silicon-doped ZrO2 in the polar Pca2_1 phase, Si on 6.25% of cation sites, (001)-oriented film, ε = -2% (biaxial), one Zr30Si2O64 special quasirandom structure, monodomain, x1 along the long cell axis, x3 along P referenced to fluorite by DFT-r2SCAN (remark: not checked against measurements) -> elastic tensor component C44 76 GPa, elastic tensor component C55 45 GPa, elastic tensor component C66 101 GPa
polar orthorhombic (Pca21) HfO2 with Er on 6.25% of the cation sites and compensating vacancies on 1.56% of the O sites, (001) film at -2% biaxial strain, one quasi-random Hf30Er2O63 cell, single domain, axis 1 the long one and 3 along the polarization as counted from fluorite by DFT (LDA) (remark: not checked against measurements) -> elastic tensor component C44 92 GPa, elastic tensor component C55 97 GPa, elastic tensor component C66 142 GPa